- amorphous MoO₃, OH coverage 4.1 nm⁻² (native MoOx model), reaction O-H* + Ru(dmbd)(CO)3 → O-Ru(CO)3(dmbd·H)* (Ru(dmbd)(CO)3 = tricarbonyl(2,3-dimethylbutadiene)ruthenium), 1.46 nm² cell: r2SCAN+rVV10 (remark: this method missed its lab check on barriers; a lower path may exist; a structure isn't fully relaxed; one patch of a glass that a learned potential made; the path was followed in a higher electronic state) transition-state level, with the zero of energy at the separated reactants -0.20 eV
- neutral loss of Cl from rearranged gaseous CClBr₂I⁺ yielding the fragment ion CBr₂I⁺: ωB97M-V//ωB97X-D3(BJ) (remark: not checked against measurements; the ion is at best metastable) D(0 K) 1.06 eV